DFT results

Q: What does HSE give for a (110)-oriented surface of InAgAu2Y3Mg2 (space group No. 38) (5.8 Å film)?
A: The density of states within about 0.2 eV of the Fermi level is 0.649 states/eV per atom.

Q: What does rVV10 give for neutral interstitial Li (Li_i) in VNbI6 (space group No. 162) (24-atom cell) (remark: doubtful: the cell isn't fully relaxed)?
A: The density of states within about 0.4 eV of the Fermi level is 0.715 states/eV per atom, the spin polarisation near the Fermi level is -7.56 %, the net spin moment of the cell is 4.617 μB and the largest spin moment on one atom is 2.331 μB.

Q: What does GGA-PBEsol give for Cd substituting for In (Cd_In) (site 3 of 6) in a sheet of ordered In0.75Ga0.25Te0.125Se0.875 (1 in 12)?
A: The electron affinity is 5.5 eV.

Q: What does r²SCAN give for a neutral missing P atom (V_P) (site 1 of 2) in AlGa5P2As4 (space group No. 25) (24-atom cell)?
A: The mean outward shift of the defect site's first shell of neighbours is -0.104 Å and the largest shift of a host atom is 0.908 Å.

Task: estimate the optB88-vdW result for a (010)-oriented surface of IrY2Si (space group No. 38) (10.3 Å film) (remark: doubtful: it includes the strain energy of another functional's geometry).
Answer: surface energy 1.6 J/m2

Task: estimate the r²SCAN result for V2Sc2Ge2N (space group No. 139).
Answer: lattice constant a 3.906 Å and lattice constant c 13.97 Å

Task: estimate the GGA-PBEsol result for Sr2SiO4 (space group No. 11).
Answer: bulk modulus 66 GPa

Task: estimate the HSE result for In3La5 (space group No. 140).
Answer: computed band gap 0.0 eV

Q: What does HSE give for a (100)-oriented surface of Sc2YN3 (space group No. 11) (5.6 Å film)?
A: The computed band gap is 0.7 eV.

Task: estimate the r²SCAN result for a (110)-oriented surface of WCaBa2O6 (space group No. 225) (5.9 Å film).
Answer: ionization energy 5.1 eV

Q: What does HSE give for a neutral missing Zn atom (V_Zn) (site 2 of 2) in Zn3AgTi12 (space group No. 123) (32-atom cell)?
A: The density of states within about 0.4 eV of the Fermi level is 0.958 states/eV per atom.

Q: What does TASK give for Ni4La3Si2 (space group No. 12)?
A: The density of states within about 0.2 eV of the Fermi level is 0.698 states/eV per atom.

Q: What does PBEsol+D3 give for MgZnO2 (space group Pna21) (remark: doubtful: it includes the strain energy of another functional's geometry)?
A: The energy of formation is -2.1 eV/atom.

Task: estimate the HSE result for Na2LiWO3F3 (space group R3).
Answer: computed band gap 5.7 eV

Task: estimate the r²SCAN result for Au substituting for Cu (Au_Cu) (4-fold site) in Cu5MgO8 (space group No. 119) (1 in 10) (remark: not the ground state).
Answer: largest spin moment on one atom 0.955 μB

Task: estimate the HSE result for a free-standing 2D crystal of HfSn2SiO6 (space group No. 146) (1 layer).
Answer: ionization energy 6.2 eV

Q: What does GGA-PBEsol give for ordered PbS0.625Se0.375 (space group No. 6)?
A: The computed gap between filled and empty levels is 0.166 eV.

Task: estimate the GGA-PBEsol result for Mg2Sc4SnSi3 (space group Amm2).
Answer: volume 19 Å³/atom

Task: estimate the r²SCAN result for neutral interstitial H (H_i) in cubic Hf3N4 (28-atom cell, N-rich).
Answer: defect formation energy 2.5 eV

Task: estimate the HSE result for the (010) surface of Ca2ScBiO6 (space group P21/c) (11.5 Å film).
Answer: computed smallest direct gap 2.851 eV

Task: estimate the HSE result for a thin film exposing the (001) face of Ti4CSb2 (about 14 Å thick (on the ordered crystal's own axes), with V for the outermost Ti).
Answer: net moment 0.3 μB/atom

Task: estimate the BEEF-vdW result for Ga substituting for Zn (site 1 of 4) in IrCoZn6 (space group Pmm2) (1 in 24).
Answer: density of states within about 0.4 eV of the Fermi level 0.438 states/eV per atom

Q: What does GGA-PBEsol give for As substituting for S (As_S) (site 1 of 5) in Zn6HgS5Se2 (space group No. 8) (1 in 15) (remark: doubtful: it relaxed to a cell whose proportions differ from the given one's by over 8%)?
A: The computed widest gap near the Fermi level is 0.596 eV and the computed gap between filled and empty levels is 0.000 eV.

Task: estimate the r²SCAN result for Hf substituting for vanadium (Hf_V) (next to 3 Ge and 7 Si) in ordered VMoGe1.5Si2.5 (space group No. 38) (1 in 6).
Answer: lattice constant a 9.160 Å, lattice constant b 4.576 Å, lattice constant c 7.979 Å, mean distance from the doped site to its 10 nearest neighbours 2.707 Å and change in volume per atom 2.070 %